Calculated properties

| formula | space group | theory | static dielectric constant |
|---|---|---|---|
| MgNaO4V | Cmcm, #63 | r2SCAN+U | 12.8 |
| ordered AgAlSe0.5S1.5 | C2, #5 | B3LYP | 8.1 |
| Ni5ZrO4(BO3)2 | Pmc21 | r2SCAN+U, with HSE06's ε∞ | 12.2 |
| Cd2MgS3 | Cmc21, #36 | HSE06 hybrid DFT | 7.8 |
| B2K3O6Sc | Pnnm, #58 | r2SCAN0 | 8.8 |
| CuH6O6Sr2 | P21/c, #14 | r2SCAN+U, with HSE06's ε∞ | 11.2 |
| CaCrLaO6Ti | Pc, #7 | r2SCAN, with HSE06's ε∞ | 28.8 |
| Ca2O7Sb2 | Imma, #74 | r2SCAN meta-GGA | 16.6 |
| Cd5OS4 | Cmc21, #36 | r2SCAN+rVV10 | 9.5 |
| BiO3Tl | R3c, #161 | r2SCANh | 27.1 |
| Ba2TiO4 | P21/c | HSE06 hybrid DFT | 15.2 |
| CdZnTe2 | I-42d | HSEsol | 10.0 |